DFT results

r2SCAN+rVV10 run on KNaZn2H2Te2 (space group P2_1/m), neutral Zn-site vacancy finished: change in total supercell magnetisation on introducing a vacancy = 0.00 Bohr magnetons
DFT-r2SCAN run on PtGaAl (space group R-3m) finished: cell volume per atom = 17 Å3/atom
DFT-r2SCAN run on Hf6Os4Au3 (space group I4/mmm) finished: K_0 = 203 GPa
DFT-r2SCAN run on Nb20Co3Pt6Si (space group Pm) finished: modulus of elasticity in shear = 99 GPa, elastic modulus (E) = 257 GPa
DFT-r2SCAN run on Na2Cu2MgZnTe4 (space group Pm) finished: formation enthalpy = -0.7 eV per atom
r2SCAN0 run on Ba7Ca16CdBr48 (space group Cm) finished: cell volume per atom = 37 Å3/atom
r2SCAN+rVV10 run on TbBiTe (space group P4/nmm), (110) surface finished: WF = 4.1 eV
r2SCAN+U run on Mg4W3O12(O2) (space group C2/c) finished: formation enthalpy = -2.4 eV per atom
r2SCAN+U+rVV10 run on CuCrO4 (space group P2_1) finished: net magnetization = 0.0 μB per atom
DFT-r2SCAN run on VB3 (space group C2/m) finished: ρ_calc = 4.60 g/cc, energy above the lowest-energy combination of other phases = 72 meV/atom, cohesive energy per atom = 6.32 eV per atom, DOS at E_F = 0.34 per eV per atom
DFT-r2SCAN run on Ta8Nb4N11 (space group R-3m), (01-12) surface finished: surface energy σ = 3.0 J/m2
r2SCAN+rVV10 run on Li3PoF (space group Pm-3m) finished: formation enthalpy = -1.8 eV per atom
DFT-r2SCAN run on IrGe4 (space group P3121) finished: formation enthalpy = -0.1 eV per atom
DFT-r2SCAN run on TiTaMo4 (space group P4/mmm), (103) facet finished: WF = 4.6 eV
DFT-r2SCAN run on FeAl (space group P2_1/m) finished: rms electron velocity at the Fermi level = 2.68 10⁵ m/s, plasma frequency along the a axis = 2.04 eV, b-axis plasma energy ħω_p = 3.55 eV, c-axis plasma energy ħω_p = 2.64 eV
PBE0 run on Lu2BiO3Cl3 (space group P21/m) finished: cell volume per atom = 20 Å3/atom
r2SCAN+rVV10 run on InTe (space group R3m), (0001) surface finished: surface energy σ = 0.1 J/m2
r2SCAN+U+rVV10 run on CrOCl (space group Pmmn) finished: interlayer sliding barrier = 4.18 meV Å⁻²
DFT-r2SCAN run on Hf9GeSi4 (space group I4/mcm) finished: cell volume per atom = 19 Å3/atom
r2SCANh run on SrCu16Be7SnSi7Te32 (space group P-42m) finished: calculated VBM–CBM gap = 0.8 eV
DFT-r2SCAN run on delafossite CuTaN2 (space group R-3m) finished: calculated direct band gap = 0.99 eV
DFT-r2SCAN run on Nb2Mo2MnBeAlSi (space group Ima2) finished: ρ_calc = 7.13 g/cc, energy above the lowest-energy combination of other phases = 115 meV/atom, cohesive energy per atom = 5.25 eV per atom, DOS at E_F = 0.32 per eV per atom
r2SCAN+rVV10 run on Hg11RuTe4S8 (space group P1) finished: ρ_calc = 7.67 g/cc, energy above the lowest-energy combination of other phases = 150 meV/atom, cohesive energy per atom = 2.18 eV per atom, DOS at E_F = 0.05 per eV per atom
r2SCAN+rVV10 run on Ba2AgAsS (space group P6_3/mmc) finished: modulus of elasticity in shear = 31 GPa, elastic modulus (E) = 77 GPa
DFT-r2SCAN run on K2SrTaO4F (space group Pnma) finished: cell volume per atom = 19 Å3/atom
DFT-r2SCAN run on Al2Hf2O7 (space group Fd-3m), (211) facet (remark: perhaps lowered by a distortion) finished: surface energy σ = 1.4 J/m2
r2SCAN+rVV10 run on Li2Mg3Hg3SiS9 (space group Cm) finished: calculated direct band gap = 2.13 eV
DFT-HSE06 run on BaZnO2 (space group P3_121) finished: calculated direct band gap = 3.96 eV
DFT-r2SCAN run on ZnBe15Se16 (space group C2/m) finished: ρ_calc = 4.69 g/cc, energy above the lowest-energy combination of other phases = 536 meV/atom, cohesive energy per atom = 3.49 eV per atom
r2SCAN+D4 run on GeSi4H2 (space group P-3m1) finished: cell volume per atom = 18 Å3/atom
DFT-r2SCAN run on CsNbSBr4 (space group C2) finished: ion-clamped dielectric constant (r²SCAN) = 4.13
DFT-HSE06 run on Pb3Ru4O13 (space group Pmma) finished: calculated direct band gap = 0.05 eV